Simulation summary

alpha-SnO, 2D form, layer count 2 | r²SCAN+D3(BJ) | electron affinity 3.5 eV; vs experiment: SnO (P4/nmm): electron affinity = 3.8 eV (printed film about 4 nm thick, UPS)
ScAlO3 in R32, In_{Sc} defect, substitution level 1/8 | r2SCAN meta-GGA (remark: doubtful: it includes the strain energy of another functional's geometry) | substitution energy E_sub 5.1 eV
Ta3WSi2 in C2 | r²SCAN+SOC (remark: doubtful: the average over energy may be far from the value at the Fermi level itself, and can even change the other way) | near-Fermi-level density of states (DOS, window half-width ≈ 0.4 eV) 0.545 states/eV per atom
Heusler TiCo2Sn in Fm-3m, (110) surface, 6.4 Å film | DFT (PBEsol) | net magnetic moment μ 0.0 μB per atom
Si2GeSn in P3m1, (11-20) slab, 6.1 Å slab, dangling bonds saturated with H | DFT (PBE) | valence band maximum below the vacuum level 4.8 eV
alpha-HgI2, 2D form, layer count 2 | r²SCAN+D3(BJ) | calculated E_gap 1.8 eV; vs experiment: bulk HgI2 (tetragonal, P42/nmc): band gap = 2.13 eV (300 K, direct)
TiMoN2 in P-6m2 | MACE-MPA-0 (machine-learned potential) | softest optical mode frequency at q = 0 (negative if unstable) 202.8 1/cm
BiInI2Br4 in P1, 2D form, layer count 3 | DFT-LDA | electron affinity 4.6 eV
LiHg3 in P63/mmc, (0001) slab, 4.7-Å-thick slab | DFT-LDA | surface energy γ 0.6 J m-2
galena (PbS) in Fm-3m, (110) slab, 12.5-Å-thick slab | r2SCAN meta-GGA (remark: doubtful: it includes the strain energy of another functional's geometry) | surface energy γ 0.3 J m-2
SnGe in P-6m2, (0001) surface, 7.2 Å film, hydrogen-capped | DFT (PBEsol) | near-Fermi-level density of states (DOS, window half-width ≈ 0.2 eV) 0.026 states/eV per atom
Na4MnN2S in P4/mmm, neutral V_{Na} defect (10-fold site), 32-atom supercell, referenced to the pure elements | DFT-LDA (remark: doubtful: it includes the strain energy of another functional's geometry) | E_form 0.6 eV
Hf2SSe2Te in Cm | PBE+D3(BJ) | mean interlayer spacing ⟨d⟩ 6.270 Å
ZrAsBr in P3m1 | HSE06@PBE | calculated E_g^dir 2.320 eV
PdAu2 in I4/mmm | DFT (PBEsol) | volume per atom 16 Å³/atom
GaAl2As3 in I-4m2, (100) slab, 6.0-Å-thick slab | DFT (PBEsol) | ⟨d_NN⟩ 2.452 Å | film thickness t from the outermost nuclear positions 4.518 Å | minimum nearest-neighbour distance 2.434 Å